Simulation summary

Calculations on VRu2Zn [P4/mmm] (under 12 GPa) with HSE yield a lowest optical phonon frequency at Γ (imaginary shown as negative) of 125.1 cm-1. With GGA-PBEsol, we obtain for NaLiRaSnSe4 [I-4] ([001] axis strained uniaxially by +1.2%) a lowest optical phonon frequency at Γ (imaginary shown as negative) of 52.91 cm-1, a ⟨ε_∞⟩ of 5.818, a direction-averaged n(0) of 2.412 and a birefringence n_∥ − n_⊥ relative to the optic axis of -0.015. Calculations on Pd5Ag3 [Cmmm] ([010] axis strained uniaxially by +1.6%) with GGA-PBEsol yield a lowest optical phonon frequency at Γ (imaginary shown as negative) of 93.65 cm-1. With GGA-PBEsol, we obtain for TiNi4Cu [F-43m] a lowest optical phonon frequency at Γ (imaginary shown as negative) of 77.86 cm-1. With PET-OMat-S (machine-learned potential), we obtain for MoFeCoPb [F-43m] (cell parameters taken from CrFeCoPb) a lowest optical phonon frequency at Γ (imaginary shown as negative) of 126.5 cm-1. With MACE-MPA-0 (machine-learned potential), we obtain for magnesium metaniobate [C2/m] a lowest optical phonon frequency at Γ (imaginary shown as negative) of -97.62 cm-1. Calculations on CaPtSiGe2 [I4mm] with r²SCAN yield a lowest optical phonon frequency at Γ (imaginary shown as negative) of 104.6 cm-1. With MACE-MPA-0 (machine-learned potential), we obtain for LuCdPO [R-3m] a lowest optical phonon frequency at Γ (imaginary shown as negative) of 65.08 cm-1.